Formula & System & Method & Remark & (0/2−) transition level below the conduction band [eV] & (0/2−) transition level above the valence band [eV] \\
\hline
amorphous indium gallium zinc oxide (In:Ga:Zn = 1:1:2 in atomic ratio) with interstitial oxygen & mean over sites & HISS & a learned potential made the glass; not checked against measurements, and a related check on crystals missed & 1.44 & 1.95 \\